Simulation summary

formula; space group; system; theory; remark; result
4H-silicon carbide; -; (P_C + B_C) complex, 4H polytype, charge +1, spin 1/2, on the quasi-cubic site of C and the quasi-cubic site of C, about C1 symmetry, nucleus: C with 4 Si at 1.85 to 1.90 Å, 3.1 Å from the atom with the most spin; HSE06 hybrid DFT; -; "smallest-magnitude principal value of the ¹³C hyperfine tensor 1.47 MHz; A(¹³C) principal value (second largest in magnitude) 1.66 MHz; largest-magnitude principal value of the ¹³C hyperfine tensor 13.7 MHz; core-polarization contribution to the ¹³C isotropic hyperfine coupling constant -4.49 MHz"
zinc-blende SiGe; -; Ni_Si, an ordered alloy, charge -2, spin 1, about C3v symmetry, nucleus: Si with 4 Ge at 2.40 Å, 7.84 Å from the atom with the most spin, mean of 6 alike; HSE06 hybrid DFT; the isotropic part lacks core polarization; "isotropic hyperfine interaction with the ²⁹Si nucleus -3.70 MHz; axial component b of the ²⁹Si hyperfine tensor (A∥ = a + 2b) -0.53 MHz"
2H-WSe2:N (P63/mmc, [N] = 3.2×10²⁰ cm⁻³, 1% of Se sites); -; neutral dopants periodically arranged in the layered bulk, cell fixed to the undoped r2SCAN+rVV10 one, spin-orbit interaction omitted; LAK on r²SCAN+rVV10 geometries; "not checked against measurements; its carriers are neither clearly free nor bound; the valence band edge is ill-defined"; "shift of the lowest minority-spin VBM-derived level upon doping -0.288 eV; minority-spin spectral weight carried by the lowest level arising from the splitting of the valence band maximum (VBM) 32 %; shift of the second-lowest minority-spin VBM-derived level upon doping 0.217 eV; minority-spin spectral weight of the second-lowest level of the split valence band edge 65 %"
HfZrO4; Pc; Si on Hf's site next to W on Hf's site, polar orthorhombic phase, Hf and Zr in alternate (001) planes, charge +2, C1 symmetry, local vibrational mode: the 2nd highest of 3 found about its light atoms, mainly a stretch of O-Si; HSE06 at r²SCAN's lattice; its lab check passed, but had no case like this; harmonic frequency calculated in the 96-atom host supercell with one k-point 909 cm⁻¹
amorphous SiO2 surface bearing 4.1 OH groups per nm²; -; "reaction O-H* + O-Cu(acac)* → (O)2Cu* + Hacac (later ligand exchange; following O-H* + Cu(acac)2 → O-Cu(acac)* + Hacac; the grafted Cu is bonded to one O and one OH of the surface), surface cell area 1.45 nm²"; r²SCAN+rVV10; "this method missed its lab check on barriers; may be largely strain; one patch of a glass that a learned potential made"; "energy barrier 0.83 eV; reverse activation energy from the adsorbed products 0.03 eV; ΔE‡_overall, largest rise from any state to a subsequent one, desorption step included 1.95 eV"
gaseous GaMe2(OEt); -; name: ethoxodimethylgallium; binary-encounter-Bethe (BEB) theory on G0W0 levels//ωB97X-D3(BJ); not checked against measurements; "total electron impact ionisation cross-section at 10 eV 0.0156 Å²; total electron impact ionisation cross-section at 12 eV 0.560 Å²; total electron impact ionisation cross-section at 15 eV 2.09 Å²; total electron impact ionisation cross-section at 20 eV 5.96 Å²; total electron impact ionisation cross-section at 30 eV 11.5 Å²; total electron impact ionisation cross-section at 50 eV 16.2 Å²"
pristine Al(111) after an uptake of 7.3 F atoms nm⁻²; -; recoil ejection of AlF from the surface, kick along the outward normal to the group AlF as a whole with ligands that it shared with its neighbours, which has 7 Al-Al and 1 F-Al bonds to the surface and whose Al lies 4.69 Å below the highest atom, 0.83 nm² cell at 0 K; PBEsol on r²SCAN geometries; the same calculation in r2SCAN missed its lab check on differences between elements' cohesive energies; energy required to fully detach neutral AlF without re-optimisation of either fragment 3.96 eV
divanadium nitride; P-31m, trigonal; In diffusion by exchange with a vacancy, at a V lattice site with a paired V vacancy, rich limits bounded by the pure elements or by spontaneously forming vacancies, no competing compounds included; PBEsol on r²SCAN geometries; "the same calculation in r2SCAN missed its lab check; diffusion in real samples may be far faster"; "activation energy of diffusion with equilibrium vacancies, V-rich 5.34 eV; activation energy of diffusion with equilibrium vacancies, N-rich 3.66 eV"
amorphous Ga-Zn oxide (Ga:Zn = 1:5); -; "O atom (bonded to 4 Zn; 3.18 Å from the defect) at interstitial H (charge +1; as a hydroxyl; nearest metals Zn at 2.3 Å, Zn at 2.5 Å, Zn at 2.5 Å, Zn at 2.6 Å and Zn at 2.7 Å)"; LAK on r²SCAN geometries; "such values missed their lab check; a learned potential made the glass"; C_Q (e²qQ/h) of ¹⁷O 2.05 MHz
Cl_O in amorphous In-Ga-Zn-O (In:Ga:Zn = 2:1:2); -; charge +1, as a chloride ion, with Cl bonded to Ga at 2.36 Å, In at 2.65 Å; r2SCAN meta-GGA; a learned potential made the glass; "maximum harmonic wavenumber ν̃_max of the defect atoms, host held fixed 275 cm⁻¹; atoms-in-molecules (AIM) charge on that chlorine atom -0.67 e"
HBr adsorbed on Pt(111)-(2×2)-O with 0.25 ML O in fcc hollows; -; coverage 0.94 per nm², reacted: split into Br (on Pt) and H (on O), 1 Br-H bond opened; vdW-DF2; "not checked against measurements; other products may be lower"; adsorption energy with surface reaction, referenced to the gas-phase molecule (exothermic negative) -0.90 eV
interstitial Mg solute atom in hydrogenated amorphous silicon carbonitride SiCN:H (21% H); -; +2 charge state, Fermi level at the middle of the gap, averaged over supercells using the most stable site in each; HSE06 on r²SCAN geometries; "not checked against measurements; the glass is a bond-switching model; the guest binds to a flaw of the glass in some cells"; E_sol vs. isolated Mg atom -2.02 eV
pristine wurtzite ZnO(10-10); -; O atom (bonded to Mo, and to Zn of the surface) of intact adsorbed MoO2Cl2, θ = 0.75 nm⁻²; r²SCAN ΔSCF on r²SCAN+rVV10 geometries; "not checked against measurements; partly dissociated, with a bond stretched by over 18%; at best metastable, as a reacted form is lower"; initial-state term of ΔEB(O 1s) relative to O attached to Mo in MoO2Cl2 gas -0.49 eV
aqueous cleavage of the Si-O bond of Si(OSiH3)3-OH (a cluster model of SiO2) by OH⁻ with N(CH3)4⁺; -; associative mechanism, 3 additional explicit waters, preformed etchant complex at 1 mol/L; ωB97M-V/C-PCM//B3LYP-D4; this method missed its lab check; "free energy of activation ΔG_act (25 °C, max. rise from reactants or any prior minimum) 67.2 kJ mol⁻¹; common logarithm of the transition-state theory (TST) rate per bond per second with 1 molar pre-associated etchant at 25 °C 1.0"
near-interfacial V_O defect with one S atom added, a-La2O3 on a-SiO2; -; 0.5 Å from interface 1 on the amorphous La2O3 side; r2SCAN meta-GGA; "one site in one model; a nearby site is lower; a lower state of another sort isn't counted; a lower structure may be missing; includes a wider rearrangement of the stack; not checked against measurements"; "binding energy of S relative to a free S atom (positive if bound), charge state +2 before and after binding 5.24 eV; energy required to remove the S atom to a free atom, with the Fermi level at the VBM of amorphous La2O3 5.24 eV"
monoclinic HfO2; P21/c; Ca on Hf's site next to N on O's site, charge +3, on the O site with 3 Hf at 2.04 to 2.14 Å, atom: O with 1 N at 1.40 Å, 2 Hf at 2.21 to 2.44 Å and 1 Ca at 2.43 Å, 1.4 Å from the defect; r2SCAN meta-GGA; -; "O Bader charge q (ground state) -0.87 e; shift in the QTAIM atomic charge of O from its value in the defect-free crystal 0.42 e"